Calculated properties

murdochite-type Mg₆MnO₈, Na at the Mg position, 4.17% Na doping / r2SCAN meta-GGA / lattice constant a: 8.387 Å / mean dopant-site bond length (CN = 6): 2.203 Å / atomic volume change ΔΩ/Ω0: 0.865 %
ordered Pt₅In₀.₅Ga₂.₅ (space group P2/m) / DFT-LDA (remark: doubtful: it includes the strain energy of another functional's geometry) / ΔHf: -0.5 eV atom⁻¹
BaZnO₂ (space group Cmcm) / HSE06 hybrid DFT / computed band gap Eg: 3.9 eV
Y3As2Bi (space group P-3m1), neutral Bi-on-As antisite, 24-atom cell / HSE06 hybrid DFT / DOS near EF (about ±0.4 eV): 0.131 states/eV per atom
BaNiGa₂(112̄0) slab (space group R3̄m), d_slab = 10.4 Å / r2SCAN-L (remark: doubtful) / DOS near EF (about ±0.2 eV): 0.914 states/eV per atom
Zr₅Te₄ (space group I4/m), Lu at the Zr position (7-fold site), 1-in-15 replacement / r2SCAN+SOC / DOS near EF (about ±0.4 eV): 0.653 states/eV per atom
LiLuF₄ (space group I4₁/a) / DFT (PBEsol) / average volume per atom: 11 Å³/atom
CdHgZn₂TeSe₃ (space group Pm) / PET-MAD-S 1.6 (machine-learned potential) / bulk elastic modulus: 49 GPa